First-principles data

The (010) facet of monoclinic Cu$_2$CdGeTeSe$_3$ (space group Cm, no. 8) was studied in r2SCAN+rVV10, where its surface energy per unit area equals 0.6 J/m².
Within HSE06, monoclinic AsSe$_2$ (space group P2$_1$/c, no. 14) is found to have a calculated E$_g$^dir of 1.85 eV.
Within HSE06, orthorhombic RbKMgSnS$_4$ (space group I222, no. 23) is found to have a calculated E$_g$^dir of 3.58 eV and a calculated E$_g$^SOC of 3.56 eV.
Ag2BeSiS4 (space group I-4) was studied in r2SCAN, where its decomposition energy (negative if stable) equals -3 meV/atom.
BiSbO4 (space group Pnna) was studied in HSE06, where its calculated band gap equals 4.2 eV.
rhombohedral Rb$_2$Ba$_5$F$_{12}$ (space group R$\bar{3}$m, no. 166) was studied in r2SCAN+rVV10, where its formation energy equals -3.9 eV per atom.
Within r2SCAN, the (201) facet of monoclinic LaYCu$_4$ (space group C2/m, no. 12) is found to have a surface energy per unit area of 1.2 J/m².
Within r2SCAN, a single copper impurity atom in hexagonal HfTa$_2$C$_3$ (space group P6$_3$/mcm, no. 193) is found to have a dissolution energy of copper of 2.84 eV, a copper solution energy E$_{sol}$ at saturation of 2.84 eV, a change in crystal volume on incorporating a single copper impurity of 9.2 Å³ and a change in heat of solution ΔH$_{sol}$ on going from the elemental reference to saturation of 0.00 eV.
Within r2SCAN+U, monoclinic CuFeGe$_2$O$_6$ (space group C2/c, no. 15) is found to have a calculated band gap of 0.3 eV.
Within HSE06, KAl2O2N (space group Amm2) is found to have a calculated band gap of 5.2 eV.
monoclinic Ag$_3$NbO$_4$ (space group C2/c, no. 15) was studied in r2SCAN, where its magnetic moment per atom equals 0.0 Bohr magnetons per atom.
Within r2SCAN+rVV10, rhombohedral Bi$_3$IrSi$_4$Te$_{12}$ (space group R3, no. 146) is found to have a mean atomic volume of 32 Å^3/atom.